Simulation summary

[r²SCAN] Ag1 Co1 La2 (#11), (010) slab, 6.7 Å thick film: density of states within about 0.2 eV of the Fermi energy = 0.676 states/eV per atom
[GGA-PBEsol] Mg3RhPt2 (P-3m1), neutral Rh vacancy, 48-atom cell, from the pure elements: E_f = 0.91 eV
[LDA] Ir1 Si1 Ta1 (#62), (110) slab, 8.1 Å thick film: density of states within about 0.2 eV of the Fermi energy = 0.646 states/eV per atom
[LDA] C1 Ge7 (#44), antimony-for-germanium substitution (SbGe) (site 5 of 7), 1 out of 28: calculated energy gap between occupied and unoccupied states = 0.000 eV
[HSEsol] Au2 Ga1 Sn2 (#36), indium-for-gallium substitution (InGa), 1 out of 6: density of states within about 0.4 eV of the Fermi energy = 0.231 states/eV per atom
[r²SCAN+rVV10+SOC] Ag1 Pt1 Sc1 Zn1 (#216), (110) slab, 9.0 Å thick film: calculated electronic band gap = 0.00 eV
[GGA-PBEsol] As2 Mg2 Y1, (11-20) surface slab, thickness ≈ 11 Å, indices referred to the ordered cell, Cd substituted for the outermost Mg: work function = 4.06 eV
[HSE] Hf1 N2 Ti2 (#71), (100) slab, 9.3 Å thick film: calculated electronic band gap = 0.00 eV